Compound; Theory; Stretched Si-I bond length in the TS geometry (bond breaking) [angstrom]; Magnitude of the imaginary vibrational wavenumber at the saddle point, slab kept rigid [1/cm]; net QTAIM charge on the adsorbate in the transition state [e]; ZPE difference between transition state and initial state [eV]
dissociation of adsorbed SiH2I2 into adsorbed SiH2I and I on Ni/Si-terminated NiSi(010) (b < a < c setting); rev-vdW-DF2; 4.25; 15; -0.49; -0.01